Simulation summary

At the PBEsol level, ordered In₀.₇₅Ga₀.₂₅P₀.₅As₀.₅ (Cm) shows a cell length a of 13.79 Å, a unit-cell edge length b of 4.156 Å, a cell length c of 7.190 Å, a density of 5.123 g/cm³, a mean distance to the closest neighbouring atom of 2.478 Å and an angle between the a and c axes of the conventional cell of 99.92 °.
According to LDA (VWN), the (111) surface plane of La₃Sn (Pm3̄m) (5.8 Å thick layer) has a density of electronic states g(E) within roughly 0.2 eV on either side of the Fermi level of 1.142 states/eV per atom.
According to PBE+D3(BJ), ordered Mg₀.₁₂₅Cd₀.₁₂₅Zn₀.₇₅O (Cm) has a ΔH_f of -1.56 eV per atom.
According to MS2, the (110) surface plane of coloradoite (mercury telluride) (13.8 Å thick layer) has an electron affinity of 4.54 eV. As measured, HgTe (F-43m) has an electron affinity of 5.5 eV.
At the PBE level, the (101̄0) surface plane of K₂HgAs (P6₃/mmc) (4.5 Å thick layer) (remark: doubtful) shows a work function φ of 1.06 eV.
According to PBEsol+D3(BJ), a neutral Al antisite on the Ga site in InGaAlAs₃ (P3m1) (24-atom supercell, referenced to the pure elements) has an E_form of -0.22 eV.
According to LDA, a sheet of 2H-WSSe (P63mc) (1 layer) (remark: doubtful) has an ionisation energy of 5.31 eV.
At the PBE level, the (010) surface plane of CdZn₂SSe₂ (Cm) (6.1 Å thick layer) shows an ionisation energy of 5.75 eV.
At the AM05 level, an Ag dopant on an Au site in TiAu₄ (C2/m) (1 in every 24 substituted) (remark: doubtful) shows a density of electronic states g(E) within roughly 0.4 eV on either side of the Fermi level of 0.483 states/eV per atom.
At the GFN1-xTB (tight binding) level, SnPbSi₂Ge₄ (I4̄) shows a Voigt–Reuss–Hill shear modulus of 29.68 GPa, an aggregate Young's modulus Y (VRH) of 77.91 GPa, a highest Gamma-point phonon wavenumber of the calculated cell of 335.4 cm-1, a Poisson's ratio (Hill) of 0.312, a polycrystalline longitudinal sound velocity of 4.508 km s⁻¹ and a polycrystalline transverse sound velocity of 2.355 km s⁻¹.
According to PBEsol, the (110) surface of HfZrCN (P4/mmm) (9.2 Å film) has a density of electronic states g(E) within roughly 0.2 eV on either side of the Fermi level of 0.187 states/eV per atom.
At the PBE level, Ge substituting for Al (site 2 of 5) in WCrAl10 (P312) (1 in 30) shows a density of electronic states g(E) within roughly 0.4 eV on either side of the Fermi level of 0.262 states/eV per atom.
According to LAK, a sheet of GST124 (GeSb₂Te₄) (R3m) (2-layer slab) (remark: doubtful) has a work function φ of 4.03 eV.
At the LDA level, ordered Ba₂ScTa₀.₅Nb₀.₅O₆ (I4/mmm) shows a calculated band-gap energy of 0.71 eV.
At the PBEsol level, the (112̄0) surface plane of CuPt-ordered InSb₀.₅As₀.₅ (R3m) (6.7 Å thick layer) shows an electron affinity of 4.54 eV.
According to r2SCAN, ordered CuIn₀.₅Al₀.₅O₂ (P3̄m1) has a cell length a of 3.067 Å, a cell length c of 11.54 Å, a density of 5.880 g/cm³, a mean distance to the closest neighbouring atom of 1.897 Å and a smallest interatomic separation of 1.841 Å.
At the r2SCAN level, zinc blende cadmium sulfide shows a polycrystalline longitudinal sound velocity of 4.228 km s⁻¹, a polycrystalline transverse sound velocity of 1.918 km s⁻¹ and a Debye characteristic temperature from elastic data of 218.7 K. In the lab, CdS (P63mc) shows a transverse speed of sound of 1.79 km/s. In the lab, CdS (wurtzite, P63mc) shows a longitudinal speed of sound of 4.24 km/s and a Debye temperature of 215 K (calorimetric, low-temperature limit).
At the SevenNet-0 (machine-learned potential) level, AgBP₂S₆ (C2) (remark: doubtful: it includes the strain energy of another functional's geometry) shows a ΔH_f of -0.16 eV per atom.
At the PBEsol level, the (001) surface plane of hafnium diselenide (HfSe₂) (P2₁/c) (6.5 Å thick layer) shows a mean distance to the closest neighbouring atom of 2.527 Å, a geometric slab thickness excluding atomic radii of 5.710 Å and a smallest interatomic separation of 2.404 Å.
According to r²SCAN+D3(BJ), a sheet of ordered Ga₀.₅Al₀.₅Te (P3m1) (1L nanosheet) has a cleavage energy E_cl of 0.24 J/m².
According to PBE, a neutral C antisite on the Si site (site 2 of 6) in ordered Ge₀.₅Si₃Sn₀.₅C₃ (Cm) (42-atom supercell, referenced to the pure elements) has an E_form of 2.35 eV.
At the LDA level, a sheet of InGaSe2 (R3m) (4 layers) (remark: doubtful) shows an electron affinity of 5.24 eV.
At the LAK level, a neutral C-on-Si antisite (site 1 of 2) in Ge5Si2C (P3m1) (32-atom cell, from the pure elements) (remark: doubtful: it includes the strain energy of another functional's geometry) shows an E_form of 1.45 eV.
At the PBE level, TiRu₃O₈ (Immm) shows a cell volume per atom of 10.7 Å^3/atom.
At the r²SCAN+D3(BJ) level, the (001) surface plane of lead fluoride (PbF₂) (P4₁2₁2) (6.0 Å thick layer) shows an electron affinity of 1.70 eV.
At the revPBE+D3(BJ) level, ordered CdTe₀.₂₅Se₀.₇₅ (P4̄3m) shows a Debye characteristic temperature from elastic data of 149.2 K.
According to PBE+D3(BJ), Be₃CS (P3m1) (-1.2% biaxial strain in the (0001) plane, indexed on the ordered cell) has a cell length a of 3.085 Å and a cell length c of 5.973 Å.
According to PBEsol, SiGe₂N₄ (P2₁/m) has a calculated band-gap energy of 2.88 eV.
At the r2SCAN level, the (001) surface plane of palladium monosilicide (PdSi) (P4/nmm) (20.1 Å thick layer) shows a work function φ of 4.02 eV.
According to LDA, Ga₃Al₄P₇ (R3m) has a calculated maximum gap around the Fermi energy of 1.474 eV and a calculated E_gap (HOMO-LUMO) of 1.474 eV.
At the PBE level, the (110) surface of YRuBi (F-43m) (11.8 Å film) shows a density of electronic states g(E) within roughly 0.2 eV on either side of the Fermi level of 1.209 states/eV per atom.
According to PBEsol, a N dopant on a C site in ordered Hf₀.₅Zr₀.₅C (R3̄m) (1 in every 14 substituted) (remark: doubtful) has an energy of substitution of -2.42 eV.